{"formula": "gallium(III) antimonide (GaSb)", "sg": "F-43m", "case": "slip by 1/2[1-10] on (111), in the shuffle set, with 10×10²⁰ free electrons per cm³", "xc": "HSE06 on r2SCAN geometries", "remark": "not checked against measurements; the cell has little or no gap", "unstable stacking-fault energy, also relaxed sideways [mJ/m²]": 678}
{"formula": "vacant Si site near the interface between a pseudomorphic Si0.75Ge0.25 layer and its Si(001) substrate", "case": "0.7 Å into the Si0.75Ge0.25 from interface 1, at a site bonded to 1 Ge + 3 Si", "xc": "HISS", "remark": "one site in one model; one charge is only metastable; the same calculation in HSE06 missed its lab check", "thermodynamic charge transition level ε(+2/+1) referenced to the Si0.75Ge0.25 valence band maximum [eV]": -0.14}
{"formula": "α-cristobalite SiO2(101) terminated by 4.9 non-geminal single silanol groups per nm²", "case": "reaction O-ZrCl3* + NH3 → O-ZrCl2(NH2)* + HCl (co-reactant's ligand exchange; following O-H* + ZrCl4 → O-ZrCl3* + HCl; the grafted Zr is bonded to one O and one OH of the surface), 1.63 nm² cell", "xc": "r2SCAN+rVV10", "remark": "not checked against measurements", "energy of adsorption before reaction, with negative values for bound states [eV]": -1.21, "E(separated products) − E(separated reactants) [eV]": 0.96, "reaction energy at the most stable site found, from separated reactants to separated products [eV]": 0.88, "reaction energy ΔE, separated reactants → adsorbed products (before desorption) [eV]": 0.62, "ΔE_des of the gaseous product [eV]": 0.34}
{"formula": "vanadium disilicide (VSi2)", "sg": "P6222", "case": "vanadium-site Cu (Cu_V)", "xc": "PBEsol", "remark": "not checked against measurements", "defect formation energy relative to the lowest-energy Cu site at the V-rich limit where a native defect becomes spontaneous [eV]": 2.79, "defect formation energy relative to the lowest-energy Cu site at the Si-rich limit where a native defect becomes spontaneous [eV]": 0.00, "formation energy relative to the most stable Cu site, at the midpoint of the chemical potential range [eV]": 0.13}
{"formula": "Si(111), with one H on each top Si atom", "case": "etch step (*Si)GeH2F + HCl(g) → *SiH + GeH2ClF(g) (HCl breaking the last Ge-Si back bond), 1.15 nm² cell", "xc": "transition-state theory on HSE06-D3(BJ)//r2SCAN+rVV10", "remark": "r2SCAN+rVV10 missed its lab check on barriers", "log10 of the forward rate per vacant site (s⁻¹) from the gas at a reactant partial pressure of 1 Torr and 25 °C": -19.3, "log10 of the forward rate per vacant site (s⁻¹) from the gas at a reactant partial pressure of 1 Torr and 250 °C": -10.1, "log10 of the forward rate per vacant site (s⁻¹) from the gas at a reactant partial pressure of 1 Torr and 600 °C": -5.0, "log₁₀[k(25 °C)/s⁻¹] for reaction from the adsorbed complex": -14.8, "log₁₀[k(250 °C)/s⁻¹] for reaction from the adsorbed complex": -3.4, "log₁₀[k(600 °C)/s⁻¹] for reaction from the adsorbed complex": 2.6}
{"formula": "Nb-doped 2H-MoS2 (P63/mmc) with 2% of Mo sites substituted (3.7×10²⁰ cm⁻³)", "case": "bulk layered crystal, periodic array of neutral dopants, at the undoped r2SCAN+rVV10 lattice, no spin-orbit coupling", "xc": "LAK on r2SCAN+rVV10 geometries", "remark": "not checked against measurements", "hole–dopant coupling strength (RMS matrix element × cell volume, Δk = 0.46 Å⁻¹, 0.31 eV from the VBM) [eV Å³]": 110}
{"formula": "Mo(110), with half a layer of O in threefold hollows (2×1)", "case": "etch step *Mo + *OH + HCl(g) → *Mo-Cl + H2O(g) (HCl turning OH into H2O; once the site has reacted with 1 HCl), 1.12 nm² cell", "xc": "rev-vdW-DF2//r2SCAN+rVV10", "remark": "not checked against measurements", "ΔE‡ relative to the adsorbed state [eV]": 0.43, "TS energy relative to separated reactants [eV]": -0.01, "Ea,rev (from the adsorbed products) [eV]": 0.98}
{"formula": "gas-phase dissociative electron attachment e⁻ + SnH2(NMe2)2 → SnH2(NMe2)⁻ + NMe2", "xc": "ωB97M-V//ωB97X-D3(BJ)", "remark": "not checked against measurements", "thermodynamic energy threshold E_thr at 0 K [eV]": 0.57}